Calculated properties

crystal  space group  system  theory  remark  result
substitutional carbon (C_O) with additional hydrogen near the a-Al₂O₃/a-In₃GaZn₂O₈ heterointerface  -  5.3 Å into the amorphous In3GaZn2O8 from interface 1  r2SCAN meta-GGA  one site in one model; the passivant doesn't stay bonded at the defect; its depth differs with its charge; this method missed its lab check  O–H interatomic distance, q = +7 0.992 angstrom; harmonic-approximation O-H stretch wavenumber ν̃ at q = +7 3175 cm-1; O-H stretching-mode wavenumber including anharmonicity, charge state +7 2818 cm-1; harmonic ω(O-D) at charge state +7 2311 cm-1; O-D local vibrational mode (LVM) frequency with anharmonic correction, charge state +7 2126 cm-1
fluorinated monoclinic HfO2(001), with 7.6 bridging F per nm²  -  1.05 nm² cell  HSE06//r2SCAN+rVV10  -  highest occupied energy level in the top half of the slab with respect to vacuum -8.87 eV; conduction band minimum of the slab's upper half relative to vacuum -2.90 eV
corundum (aluminium oxide)  -  La_Al–La_Al, charge +1, spin 1/2, about C1 symmetry, nucleus: Al with 6 O at 1.85 to 1.99 Å, 1.87 Å from the atom with the most spin  HSE06 hybrid DFT  -  ²⁷Al C_Q 2.50 MHz; EFG asymmetry parameter η 0.76; spin density integrated over the atom's Voronoi cell -0.006 electrons; site-projected net spin of s character (PAW sphere) -0.001 electrons; p contribution to the site's PAW-sphere spin magnetisation -0.003 electrons; N_d↑ − N_d↓ in the atom's PAW sphere -0.001 electrons
zirconium orthosilicate  I4₁/amd  F_O–F_O, charge +1, spin 1/2, about C2 symmetry, nucleus: O with 1 Si at 1.64 Å and 2 Zr at 2.14 to 2.33 Å, 2.33 Å from the atom with the most spin, mean of 2 alike  r2SCAN on HSE06 geometries  this charge is never the stable one; in a test radical the isotropic part was over 25% off the all-electron value  ¹⁷O A_iso -0.27 MHz; anisotropic ¹⁷O hyperfine coupling constant b (A∥ = a + 2b) -0.75 MHz
SrF2(111)  -  reaction Sr(NMe2)* + F* + HNMe2(g) → Sr(NMe2)2* + HF(g) at a top Sr atom (originally bonded to 7 F), 1.29 nm² cell  r2SCAN+rVV10  not checked against measurements  reaction energy of the ligand's uptake 2.19 eV
amorphous In-Ga-Zn oxide (In:Ga:Zn = 1:4:1)  -  Ga atom (bonded to 4 O; 3.96 Å from the defect) at an O vacancy (charge 0; the missing O was bonded to 2 Ga and 1 Zn; nearest metals Ga at 1.5 Å, Ga at 1.6 Å, Zn at 2.7 Å, Ga at 3.0 Å and Ga at 3.5 Å)  LAK on r2SCAN geometries  such values missed their lab check; a learned potential made the glass  ⁷¹Ga quadrupole coupling C_Q (eQV_zz/h) 15.7 MHz
SiO₂-covered Si(110)  -  interstitial H (charge -1; 0.3 Å into the Si from the interface; nearest its centre are H at 0.0 Å, Si at 1.6 Å and O at 2.3 Å) in a stack  PBEsol on HSE06 geometries  atoms' shifts narrowly missed their lab check; one small model of the interface  defect-induced O 1s BE shift without final-state effects (one atom 3.8 Å from the defect center, lower signed value of the 2 site types there) -0.35 eV; defect-induced O 1s BE shift without final-state effects (one atom 3.8 Å from the defect center, higher signed value of the 2 site types there) -0.24 eV
zinc-blende GeSi  F-43m  Pd on Si's site, with the pure elements as reservoirs  HSE06 hybrid DFT  a hybrid suits this metal reservoir poorly; not checked against measurements  defect formation energy at the valence band maximum (q = +1) 0.88 eV
ALD surface step (CH₃)₃CNH₂* + O* → CH₃C(CH₂)(CH₃)NH₂* + OH* on Ru(0001) with 9.8 nm⁻² of preadsorbed O  -  1.02 nm² cell  harmonic transition-state theory on optB88-vdW//rev-vdW-DF2  the same calculation in rev-vdW-DF2 missed its lab check on clean surfaces' barriers; may be too fast, as any rise to the separated fragments isn't counted  lg(k_f/s⁻¹) at 200 °C, site-normalised, unit coverages -5.4; lg(k_f/s⁻¹) at 300 °C, site-normalised, unit coverages -2.4; lg(k_f/s⁻¹) at 400 °C, site-normalised, unit coverages -0.2
a-HfO₂ on monolayer WSe₂  -  W atom (bonded to 1 H at 2.05 Å and 5 Se at 2.50 to 2.53 Å; bonded to the added H; 3.1 Å into the monolayer WSe2 from the other interface) at a Se vacancy with added 2 H (charge +2; 1.3 Å into the monolayer WSe2 from the interface) in a stack  HSE06 ΔSCF on HSE06+D3(BJ) geometries  atoms' shifts narrowly missed their lab check; one small model of the interface  ΔBE (W 4f, same atom, with defect minus without) 0.64 eV
amorphous form of In₂O₃  -  In atom (bonded to 6 O; 3.08 Å from the defect) at an O vacancy with one H 2.8 Å away (charge -1; as H on metal; the missing O was bonded to 4 In; the metals nearest to the vacant site are In at 1.8 Å, In at 2.1 Å, In at 2.1 Å, In at 2.6 Å and In at 3.7 Å)  r2SCAN meta-GGA  such values missed their lab check, which had only other elements; a learned potential made the glass; it may ionize in a larger cell; metals trap two of the electrons, and in HSE06 such forms are almost never as stable as charge +1; the sign means little, as η is near 1  nuclear quadrupole interaction constant C_Q(¹¹⁵In) 170 MHz; EFG asymmetry parameter η 0.97
gaseous dioxane  -  name: 1,4-dioxane  binary-encounter-Bethe (BEB) theory on G0W0 levels//ωB97X-D3(BJ)  not checked against measurements  k_ion (Maxwellian electrons, k_BT = 2 eV) 2.3e-16 m³/s; k_ion (Maxwellian electrons, k_BT = 3 eV) 2.1e-15 m³/s; k_ion (Maxwellian electrons, k_BT = 5 eV) 1.5e-14 m³/s; k_ion (Maxwellian electrons, k_BT = 10 eV) 8.5e-14 m³/s
gas-phase abstraction WH2Cp2 + F → WHCp2 + HF  -  -  PBE0-D3(BJ)//ωB97X-D3(BJ)  the same calculation in ωB97M-V missed its lab check on transition metals' reaction enthalpies; strong spin-orbit coupling is left out  molar reaction enthalpy Δ_rH at T = 298 K -252.7 kJ/mol
α-cristobalite SiO₂(101) with a single-silanol density of 4.9 nm⁻²  -  reaction O-SiH2(NHtBu)* + MeOH → O-SiH2(OMe)* + tBuNH2 (co-reactant's ligand exchange; following O-H* + SiH2(NHtBu)2 → O-SiH2(NHtBu)* + tBuNH2; the grafted Si is bonded to one O of the surface), 1.63 nm² cell  HSE06-D3(BJ)//r2SCAN+rVV10  r2SCAN+rVV10 missed its lab check on barriers; a higher saddle may lie on the way; the by-product is still bonded; the saddle covers only part of the step  E_a,rev (from adsorbed products) 0.18 eV
(Mg, W) co-doped layered hexagonal AlN with 37.5% Mg and 12.5% W on the cation sites, layers held flat  -  stress-free, one quasi-random Al24Mg18W6N48 cell  r2SCAN+rVV10  -  average AIM (Bader) charge of Al 2.51 e; average AIM (Bader) charge of Mg 1.71 e; average AIM (Bader) charge of W 2.47 e; average AIM (Bader) charge of N -2.21 e
Ni substituting for one Si atom at a depth of 2.3 Å in Mo/Si-terminated tetragonal MoSi₂(110)  -  -  rev-vdW-DF2  this method missed its lab check on pure metals  E_f(Ni_Si) referenced to solid Si and FM bulk Ni 1.52 eV; energy of the impurity at this site relative to the same kind of site 4.5 Å deep (negative means more stable here) -0.21 eV